GGA-PBEsol predicts that a (110) film of TaMn (about 13 Å thick, with Co for the outermost Mn) has a work function φ of 4.4 eV.
r2SCAN+SOC predicts that the (110) surface of MgPtIn in F-43m (6.7 Å film) has a work function φ of 4.0 eV.
HISS predicts that the (110) surface of MoIr2Al in P4/mmm (4.0 Å film) has a work function φ of 4.8 eV.
rev-vdW-DF2 gives the (1 1 0) surface plane of Ag2TiHf in P4mm, No. 99 (film thickness 4.7 Å) a work function φ of 4.2 eV.